Simulation summary

the Cl-decorated Σ7(321)/[-111] STGB in bcc-Mo (interstitial, 5.38 solute atoms/nm²) was studied in PBEsol + Landauer transport (remark: the same calculation in r2SCAN missed its lab check on pure metals' clean boundaries; the solute changed the boundary's structure; may not be converged), where its solute-induced increase in specific grain boundary resistance equals 0.296 fΩ m², its specific resistance equals 1.03 fΩ m², its average reflection probability R equals 56.0 % and its specific Landauer conductance (per unit area) equals 0.5417 ×10¹⁵ S/m².
hydrogen incorporated interstitially at a Σ = 5 symmetric tilt boundary ((210) boundary plane, [001] rotation axis) in RuAl with the CsCl structure (0.84 solute atoms/nm²) was studied in r2SCAN + Landauer transport (remark: this method missed its lab check on pure metals' clean boundaries; may not be converged), where its solute-induced increase in specific grain boundary resistance equals 0.13 fΩ m², its specific resistance equals 1.94 fΩ m², its average reflection probability R equals 72.1 % and its specific Landauer conductance (per unit area) equals 0.3726 ×10¹⁵ S/m².
Within LAK + Landauer transport, Ta segregated at the fcc Cu Σ5 (310)[001] symmetric tilt GB (replacing Cu, 2.47 solute atoms per nm²) (remark: the same calculation in r2SCAN missed its lab check on pure metals' clean boundaries; may not be converged) is found to have a solute-induced increase in specific grain boundary resistance of 0.398 fΩ m², a specific resistance of 0.555 fΩ m², an average reflection probability R of 38.8 % and a specific Landauer conductance (per unit area) of 0.6989 ×10¹⁵ S/m².
Ti at the Σ11 (113)[1-10] STGB in fcc Ir (replacing Ir, 1.17 solute atoms per nm²) was studied in LAK + Landauer transport (remark: the same calculation in r2SCAN missed its lab check on pure metals' clean boundaries; the solute hardly binds there; the solute's site lies off the boundary plane; may not be converged), where its solute-induced increase in specific grain boundary resistance equals 0.089 fΩ m², its specific resistance equals 0.387 fΩ m², its average reflection probability R equals 43.7 % and its specific Landauer conductance (per unit area) equals 1.129 ×10¹⁵ S/m².
Mo at the symmetric tilt GB in hcp Ru with boundary plane (10-11) and tilt axis [1-210] (replacing Ru, 7.6 solute atoms per nm²) was studied in LAK + Landauer transport (remark: the same calculation in r2SCAN missed its lab check on pure metals' clean boundaries; may not be converged), where its solute-induced increase in specific grain boundary resistance equals 0.163 fΩ m², its specific resistance equals 0.451 fΩ m², its average reflection probability R equals 42.3 % and its specific Landauer conductance (per unit area) equals 0.9388 ×10¹⁵ S/m².
Within LAK + Landauer transport, NiAl (CsCl-type) Σ9[1-10](221) STGB with P on Al sites (1.35 solute atoms/nm²) (remark: the same calculation in r2SCAN missed its lab check on pure metals' clean boundaries; a lower structure may exist; may not be converged) is found to have a solute-induced increase in specific grain boundary resistance of -0.070 fΩ m², a specific resistance of 1.11 fΩ m², an average reflection probability R of 53.9 % and a specific Landauer conductance (per unit area) of 0.4878 ×10¹⁵ S/m².
Within r2SCAN + Landauer transport, Ag_Al substitution at the Σ5 (210)[001] STGB in Cu3Au-type Al3Sc (2.68 solute atoms/nm²) (remark: this method missed its lab check on pure metals' clean boundaries; may not be converged) is found to have a solute-induced increase in specific grain boundary resistance of 0.77 fΩ m², a specific resistance of 2.30 fΩ m², an average reflection probability R of 57.0 % and a specific Landauer conductance (per unit area) of 0.2476 ×10¹⁵ S/m².
Within LAK + Landauer transport, Si substituting for Co at the Σ9 (221)[1-10] symmetric tilt grain boundary in fluorite CoSi2 (2.36 solute atoms/nm²) (remark: the same calculation in r2SCAN missed its lab check on pure metals' clean boundaries; may not be converged) is found to have a solute-induced increase in specific grain boundary resistance of 0.31 fΩ m², a specific resistance of 2.36 fΩ m², an average reflection probability R of 65.6 % and a specific Landauer conductance (per unit area) of 0.2777 ×10¹⁵ S/m².
Within LAK + Landauer transport, B solute at the fcc Rh Σ7 (321)[-111] STGB (interstitial, 3.7 solute atoms/nm²) (remark: the same calculation in r2SCAN missed its lab check on pure metals' clean boundaries; may not be converged) is found to have a solute-induced increase in specific grain boundary resistance of -0.018 fΩ m², a specific resistance of 0.476 fΩ m², an average reflection probability R of 52.6 % and a specific Landauer conductance (per unit area) of 1.103 ×10¹⁵ S/m².